Calculated properties

## Ge(110) with a monolayer of H (one on each outermost Ge atom), etch step (*Ge)(*GeH)2Ge• + CCl4(g) → (*Ge)(*GeH)2GeCl + CCl3(g) (the dangling bond taking Cl from CCl4), 1.36 nm² cell
HSE06-D3(BJ)//r2SCAN+rVV10 results
remark: this method missed its lab check on barriers; semilocal DFT tends to lower or remove radicals' barriers
activation barrier (from the adsorbed state): 0.05 eV
transition-state energy (relative to the separated reactants): -0.35 eV
reverse barrier (from the adsorbed products): 0.95 eV
overall barrier (largest rise from any state to a later one, desorption included): 0.30 eV

## α-cristobalite SiO₂(101) surface with 4.9 single silanol groups/nm², reaction O-AlEt2* + H2 → O-AlHEt* + C2H6 (co-reactant's ligand exchange; following O-H* + AlEt3 → O-AlEt2* + C2H6; the grafted Al is bonded to one O and one OH of the surface), 1.63 nm² cell
HSE06-D3(BJ)//r2SCAN+rVV10 with a CCSD(T) cluster correction results
remark: r2SCAN+rVV10 missed its lab check on barriers
activation barrier (from the adsorbed state): 1.84 eV
transition-state energy (relative to the separated reactants): 1.76 eV
reverse barrier (from the adsorbed products): 1.63 eV